intermetallic VMo2 in P-3m1 was studied in r2SCAN, where its mean atomic volume equals 14.8 Å³/atom.
Within r2SCAN+U, Zr2TiO3 in P-62m is found to have a mean atomic volume of 12.1 Å³/atom.
Within r2SCAN, W3B5 in R32 is found to have a mean atomic volume of 9.3 Å³/atom.
the zinc hafnium titanium nitride Zn2HfTiN4 in Pc was studied in r2SCAN, where its mean atomic volume equals 12.7 Å³/atom.
Within r2SCAN+U, VBO4 in P2/c is found to have a mean atomic volume of 11.8 Å³/atom.
Within r2SCAN, HfY7La7BaO24 in P1 is found to have a mean atomic volume of 15.2 Å³/atom.
intermetallic Tc6RuPt in P-6m2 was studied in r2SCAN, where its mean atomic volume equals 14.2 Å³/atom.
Within HSE06, gadolinium tungstate in Ia-3d is found to have a mean atomic volume of 20.2 Å³/atom.
half-Heusler TaFeSb in F-43m was studied in r2SCAN, where its mean atomic volume equals 17.2 Å³/atom.
V3SiN in Cmcm was studied in r2SCAN, where its mean atomic volume equals 11.2 Å³/atom.
Within r2SCAN, Sc3SeS2 in P-3m1 is found to have a mean atomic volume of 18.5 Å³/atom.
Ga4CdSb4Se in R3m was studied in HSE06+D3, where its mean atomic volume equals 27.7 Å³/atom.